Calculated properties

wurtzite zinc sulfide, Au-on-Zn substitution (Au_Zn), doped with 5.56% gold by DFT-PBEsol -> lattice constant a 3.782 Å, lattice constant c 6.254 Å, mean distance from the doped site to its 4 nearest neighbours 2.430 Å, change in volume per atom 0.626 %